Simulation summary

formula; space group; case; method; remark; result
monoclinic Ge2MnTe4; C2/m, #12; -; DFT-PBEsol; -; E_form -0.1 eV atom⁻¹
rhombohedral calcium lanthanum sulfide CaLaS2; R-3m, #166; -; PET-OMat-S (machine-learned potential); -; "second-order elastic constant C44 51.92 GPa; Poisson's ratio (Hill) 0.254; longitudinal wave velocity of the polycrystalline aggregate 5.316 km/s; transverse wave speed c_T in a polycrystalline solid 3.054 km/s; θ_D from elastic constants 348.4 K"
trigonal yttrium copper arsenide YCu3As2; P-3m1, #164; fixed YCu3P2 cell; DFT-HSE06; -; N(E) within ~0.2 eV of E_F 0.046 states/eV per atom
LaGeN2F; Cmcm; -; DFT-PBEsol; -; volume per atom 15 Å3/atom
tetragonal Y4Au3Li intermetallic; P4/mmm, #123; -2.4% biaxial strain parallel to (001); vdW-DF-C09; -; "N(E) within ~0.2 eV of E_F 0.703 states/eV per atom; strain energy 9.572 meV atom⁻¹; average in-plane stress (tensile positive) -2.634 GPa"
Hf4CB3; Pm-3m; -; MS0; -; calculated VBM–CBM gap 0.0 eV
orthorhombic TiMo5AlAg intermetallic; Pmm2, #25; -; DFT-r2SCAN; doubtful; "EPC constant λ 0.928; electron mean free path λ (300 K) 1.440 nm"
tetragonal Nb7Au intermetallic; P4/mmm, #123; 4 GPa; GFN1-xTB (tight binding); without LO-TO splitting; top zone-centre optical mode 224 cm^-1
In2PAs; R3m; +2% biaxial strain in the (0001) plane; MS1; -; "strain energy 7.861 meV atom⁻¹; average in-plane stress (tensile positive) 2.286 GPa"
tetragonal HfPt2Ni intermetallic; I4/mmm, #139; -; DFT-r2SCAN; -; E_form -0.9 eV atom⁻¹
orthorhombic ordered Ta1.5Nb0.5Co; Fmm2, #42; -; MS0; -; volume per atom 15 Å3/atom
tetragonal ordered ZnS0.5Se0.5; I-42d, #122; -; HSEsol; -; calculated VBM–CBM gap 2.7 eV